AM05 gives ordered Bi2Sn0.5Si0.5O5 in Cm, #8 a mean electron mass of 0.56 electron masses.
SOGGA predicts that ordered K0.5Na0.5TlO in Cm, #8 has a mean electron mass of 0.40 electron masses.
DFT (LDA) predicts that VTeI in P2_1/m, #11 (remark: doubtful: the gap is so narrow that the bands may be inverted) has a mean electron mass of 1.21 electron masses.
hybrid DFT (HSE06) predicts that CdSn2O2Br2 in C2/m has a mean electron mass of 0.43 electron masses.
DFT (PBEsol) predicts that ordered Mg0.4Cd0.2Zn0.4Te in I-4m2, #119 has a mean electron mass of 0.11 electron masses.
TASK predicts that an isolated sheet of SnZrO3 in R-3, #148 (1 layer) (remark: doubtful) has a mean electron mass of 1.67 electron masses.
DFT (PBEsol) predicts that ZrSnSiGeO8 in I-4m2 has a mean electron mass of 0.40 electron masses.
DFT (LDA) gives an isolated sheet of ZrS2 in R-3m, #166 (3 layers) a mean electron mass of 0.41 electron masses.
DFT (r2SCAN) predicts that Cs2CdGeO4 in I-4, #82 has a mean electron mass of 0.38 electron masses.
revTPSS gives KRb2Ag3O6 in P2/m a mean electron mass of 0.75 electron masses.
rVV10 predicts that ZnS2C2O6F6 in R-3 has a mean electron mass of 1.36 electron masses.
DFT (r2SCAN) predicts that a sheet of PtOF2 in Pca21 (2 layers) has a mean electron mass of 1.69 electron masses.